Calculated properties

free-standing (110) slab of tetragonal (P42/nmc) ZrO₂ with 4 cation layers, indices defined for lattice constants 3.6, 3.6, 5.2 Å, nothing adsorbed, not allowed to lower its symmetry | r²SCAN+rVV10 (remark: not checked against measurements; keeps its phase only while its symmetry is held; the k-mesh can miss a band edge) | IP (average of both sides): 7.36 eV | depth of the conduction band minimum below the vacuum level, averaged over both faces: 3.87 eV | calculated energy band gap (counting any surface states): 3.49 eV
m-Hf₀.₅Zr₀.₅O₂ (-101) slab in vacuum (P21/c, 8 cation layers), Hf/Zr alternating plane by plane, after adsorption of 3 HF per side per 35 Å² cell | r²SCAN+rVV10 (remark: not checked against measurements; sensitive to the arrangement of H; the k-mesh can miss a band edge) | IP (average of both sides): 8.07 eV | depth of the conduction band minimum below the vacuum level, averaged over both faces: 3.73 eV | calculated energy band gap (counting any surface states): 4.34 eV
m-HfO₂ (-111) slab in vacuum (P21/c, 4 cation layers), no adsorbates | HSE06 on r²SCAN+rVV10 geometries (remark: not checked against measurements; the k-mesh can miss a band edge) | IP (average of both sides): 7.54 eV | depth of the conduction band minimum below the vacuum level, averaged over both faces: 2.16 eV | calculated energy band gap (counting any surface states): 5.38 eV
unsupported ultrathin film of rutile-phase TiO₂ (P42/mnm) consisting of 4 cation planes parallel to (110), 2×1 lateral supercell (A = 38 Å²), top and bottom surfaces each carrying 4 H₂O | one-shot HSE06 on r²SCAN+rVV10 orbitals and geometries (remark: not checked against measurements; some molecules are loosely bound and turn easily; sensitive to the arrangement of H; the k-mesh can miss a band edge) | IP (average of both sides): 7.28 eV